Computed values

Within r2SCAN, Sr₂ScGe [I4/mmm] is found to have an atomisation energy per atom of 3.37 eV atom⁻¹.